First-principles data

Within DFT-PBEsol, an isolated Au adatom on Ti(0001) under 1.5% biaxial tensile strain is found to have a distance to the nearest Ti atom (at its lowest site) of 2.60 Å, a height above the clean surface's outermost atom (at its lowest site) of 1.90 Å and a magnitude of its Hirshfeld spin moment (at its lowest site) of 0.01 μB.
Within rev-vdW-DF2, a single Os adatom on bare TiN(111), ending in Ti (remark: the program warned about an electronic state) is found to have a distance to the nearest Ti atom (at its lowest site) of 2.40 Å, a height above the clean surface's outermost atom (at its lowest site) of 1.79 Å, a Bader charge (at its lowest site) of -1.21 e and a magnitude of its Hirshfeld spin moment (at its lowest site) of 0.05 μB.
a single Co adatom on two layers of pseudomorphic Ti on Ta(110) was studied in DFT-PBEsol (remark: functionals disagree on its spin; the added element's arrangement is assumed), where its distance to the nearest Ti atom (at its lowest site) equals 2.23 Å, its height above the clean surface's outermost atom (at its lowest site) equals 1.53 Å, its Bader charge (at its lowest site) equals -0.96 e and its magnitude of its Hirshfeld spin moment (at its lowest site) equals 0.00 μB.